crystal & symmetry & case & method & remark & result \\
\hline
In-Ga-Zn oxide (amorphous, 2:1:2 metal atomic ratio) & - & In atom (with a share of the trapped electrons; neighbours O at 2.12, 2.22 and 2.29 Å; nearest metal Ga at 2.73 Å; 1.62 Å from the defect) at an O vacancy holding one H (charge -1; as H on metal; the missing O was bonded to 2 In and 1 Ga; nearest metals Ga at 1.6 Å, In at 1.6 Å, In at 2.8 Å, Ga at 3.2 Å and Zn at 3.5 Å) & DFT-r2SCAN & such values missed their lab check, which had only other elements; a learned potential made the glass; it may ionize in a larger cell; metals trap two of the electrons, and in HSE06 such forms are almost never as stable as charge +1 & ¹¹⁵In quadrupolar coupling constant C_Q -394 MHz; quadrupole asymmetry parameter η 0.24 \\
alpha-aluminium oxide & No. 167 & complex formed by a Si-for-Al substitution and a Ga-for-Al substitution, charge state +1 & DFT-r2SCAN & such values missed their lab check & initial-state O 1s core-level shift ΔE$_{B}$ with respect to the perfect crystal for the atom at 2.8 Å from the defect centre 0.91 eV; initial-state O 1s core-level shift ΔE$_{B}$ with respect to the perfect crystal for the atom at 2.9 Å from the defect centre 0.65 eV; initial-state O 1s core-level shift ΔE$_{B}$ with respect to the perfect crystal for the atom at 3.1 Å from the defect centre 0.88 eV; initial-state O 1s core-level binding-energy shift relative to the perfect crystal (single atom 3.6 Å from the defect center, lower value of the 2 inequivalent sites at that distance) 0.55 eV; initial-state ΔE$_{B}$(O 1s) w.r.t. perfect crystal (one atom at r = 3.6 Å from defect center, higher-valued of 2 site types at this r) 0.91 eV \\
lone Co adatom on the Pt-alloyed Cu(100) surface, with Pt in 25% of top-layer sites & - & - & DFT-PBEsol & the same calculation in r2SCAN+rVV10 missed its lab check on metal adatoms; the added element's arrangement is assumed & E$_{ads}$ (vs. isolated atom, negative = bound) -3.920 eV \\
Ti (titanium) & No. 194 & Hf diffusing by the vacancy mechanism, Ti-site substitutional–vacancy pair, vacancy also on the Ti site & optB86b-vdW on r²SCAN geometries & not checked against measurements; a structure wasn't relaxed in its final electronic state & barrier to migration parallel to the (001) plane 0.53 eV; upper bound on the 3D migration barrier 0.53 eV; energy of the highest solute–vacancy exchange transition state above the lowest-energy solute–vacancy pair 0.32 eV; impurity–vacancy binding energy (positive if attractive) 0.10 eV \\
monoclinic zirconium oxide & No. 14 & Cu-for-Zr substitution & DD-RSH-CAM & less sure for a partly filled d or f shell; this method missed its lab check & (2−/+) thermodynamic transition level above the valence band edge 1.95 eV; (2−/+) thermodynamic transition level below the conduction band edge 4.37 eV \\
gaseous ZnMe(StBu) & - & name: (tert-butanethiolato)(methyl)zinc & binary-encounter-Bethe (BEB) theory on Hartree-Fock orbitals with an ωB97M-V threshold & this method missed its lab check & σ$_{max}$ (total electron-impact ionization) 20.1 Å² \\
tetragonal strontium titanium oxide & No. 140 & Zn-for-Ti substitution, charge -1, spin 1/2, about C1 symmetry, nucleus: Ti with 6 O at 1.86 to 2.04 Å, 1.96 Å from the atom with the most spin & DFT-HSE06 & this charge is never the stable one; some of the distortion may be the host's own & isotropic part of the ⁴⁷Ti hyperfine tensor 4.41 MHz; A$_{dip}$(⁴⁷Ti) (A∥ = A$_{iso}$ + 2A_dip) 0.21 MHz; ⁴⁷Ti quadrupolar coupling constant 22.0 MHz; η 0.59; Voronoi spin population of the atom -0.036 electrons; integrated s spin density inside the atomic PAW sphere -0.002 electrons \\
zinc-blende SiGe & - & Mn-for-Si substitution, an ordered alloy, charge +1, spin 1, about Td symmetry, nucleus: Mn with 4 Ge at 2.51 Å, part of the defect and with the most spin & DFT-HSE06 & transition-metal guests' couplings missed their lab check; may be spin-contaminated; the orbital term is left out, and may be large & A$_{iso}$(⁵⁵Mn) -65.0 MHz; axial hyperfine constant b(⁵⁵Mn) (A∥ = A$_{iso}$ + 2b) 0.00 MHz \\